Computed values

harmonic transition-state theory on optB88-vdW//rev-vdW-DF2 gives the reaction Ni(CH2CHCH2)(Cp)* → Ni(CH2CHCH)(Cp)* + H* on Si-terminated NiSi2(111) precovered with 5.2 CH3 per nm² (surface cell area 1.15 nm²) (remark: the same calculation in rev-vdW-DF2 missed its lab check on clean surfaces' barriers; may be too fast, as any rise to the separated fragments isn't counted) a log10 of the rate constant of the forward reaction in s⁻¹ at 200 °C of 2.1, a log10 of the rate constant of the forward reaction in s⁻¹ at 300 °C of 4.1, a log10 of the rate constant of the forward reaction in s⁻¹ at 400 °C of 5.5 and a log10 γ (reaction probability per gas-phase collision with the surface, no blocking by the layer, 300 °C) of -7.7. transition-state theory with Eckart tunneling on ωB97M-V//ωB97X-D3(BJ) gives the homogeneous gas reaction in which HfI₄ and SiH(CH₃)₃ swap ligands to yield HfHI₃ and SiI(CH₃)₃ (remark: not checked against measurements) a log₁₀ of the second-order rate constant (cm³ molecule⁻¹ s⁻¹) in the infinite-pressure limit at 100 °C of -27.9, a log₁₀ of the second-order rate constant (cm³ molecule⁻¹ s⁻¹) in the infinite-pressure limit at 200 °C of -25.2, a log₁₀ of the second-order rate constant (cm³ molecule⁻¹ s⁻¹) in the infinite-pressure limit at 300 °C of -23.4 and a log₁₀ of the second-order rate constant (cm³ molecule⁻¹ s⁻¹) in the infinite-pressure limit at 400 °C of -22.1. rev-vdW-DF2//r2SCAN+rVV10 predicts that the reaction C5H5* + H* → CpH (ligand's removal by adsorbed hydrogen; following CpH → C5H5* + H*) on uncovered Al(111) surface (1.10 nm² surface cell) (remark: not checked against measurements) has an energy change of reaction, final state = separated products of 0.45 eV, a reaction energy ΔE before by-product desorption, products adsorbed of -0.31 eV and an energy cost of desorbing the gaseous product from the surface of 0.76 eV. PW6B95-D3(BJ)//ωB97X-D3(BJ) gives the gas-phase addition Mo((CH3)3CN)2(N(CH3)2)2 + SiH4 → MoH(SiH3NC(CH3)3)((CH3)3CN)(N(CH3)2)2 (remark: not checked against measurements; part of the path wasn't followed, so the barrier may be higher) an activation enthalpy ΔH‡ at 298 K for the singlet pathway from isolated reactants of 58.6 kJ mol⁻¹. rev-vdW-DF2//r2SCAN+rVV10 gives the reaction O-InEt2* + H2O → O-InEt(OH)* + C2H6 (co-reactant's ligand exchange; following O-H* + InEt3 → O-InEt2* + C2H6; the grafted In is bonded to two O of the surface) on amorphous InGaZnO4 with 6.9 OH per nm² (1.16 nm² cell) (remark: not checked against measurements; one patch of a glass that a learned potential made; other bonds change too) a reaction energy with reactants and products at infinite separation of -0.48 eV, a reaction energy from isolated reactants to adsorbed products (before desorption) of -0.75 eV and a ΔE for desorption of the volatile product of 0.27 eV. HSE06 predicts that interstitial-type N defect near the boundary of non-crystalline HfO₂ on non-crystalline InGaZn₄O₇ (0.6 Å into the amorphous HfO2 from interface 2, bonded to 3 O at charge +5, bonded to 1 Hf + 1 In + 1 O + 1 Zn at charge -1) (remark: one site in one model; this method missed its lab check) has an isotropic hyperfine coupling constant A_iso of the 14N nucleus with the most spin density, charge state +1 of 16.2 MHz. r2SCAN+rVV10 on rev-vdW-DF2 geometries gives an ordered monolayer of the amine C12H27N (R-NH2 → RNH2*, R = dodecyl) on bare β-Ga₂O₃(010) (remark: this kind of calculation missed its lab check; at one density or more, includes a rearrangement of the surface) a packing density with the lowest energy per molecule among 1.46, 2.91 and 4.37 of 1.46 molecules/nm². r²SCAN gives ZrO₂ (polar orthorhombic, No. 29) doped with Al on 3.12% of cation sites and H on 1.56% of anion sites (0 GPa, Zr₃₁AlO₆₃H quasirandom supercell, single configuration, single domain, 1-axis on the long axis, 3-axis on the polarization vector as defined from cubic fluorite) (remark: not checked against measurements) an elastic modulus C44 of 85 GPa, an elastic modulus C55 of 77 GPa and an elastic modulus C66 of 115 GPa.